pristine W(110) compared to a-HfO₂ with a surface OH density of 6.7 per nm², initial uptake of tetrakis(dimethylamido)hafnium after the inhibitor 1,3-dimethylimidazol-2-ylidene (100 Pa; a full layer wherever it stays), precursor partial pressure 10 Pa
functional: transition-state theory on optB88-vdW//r2SCAN+rVV10 (no better than guessing on published processes)
remark: r2SCAN+rVV10 missed its lab check on sticking probabilities; first steps on ideal surfaces, not a film's selectivity; one patch of a glass that a learned potential made; this approach missed its lab check on selectivity; uptake on W(110) is rough
log10(R_W(110)/R_HfO₂) for uptake at 150 °C: -18.8
log10(R_W(110)/R_HfO₂) for uptake at 250 °C: -17.3
log10(R_W(110)/R_HfO₂) for uptake at 350 °C: -16.2